{"formula": "orthorhombic CuPtLa2", "sg": "Amm2, No. 38", "xc": "r2SCAN", "ε2 at 3 eV excluding the intraband (Drude) term": 11, "ε2 at 5 eV excluding the intraband (Drude) term": 7.1}
{"formula": "orthorhombic Ni13Ca4C4", "sg": "Cmmm, No. 65", "xc": "r2SCAN", "Ni 3d electron count per atom (filled states)": 8.9, "Ni 3d-band center vs. EF (occupied states) [eV]": -1.86, "C 2p electron count per atom (filled states)": 3.6, "C 2p-band center vs. EF (occupied states) [eV]": -5.22}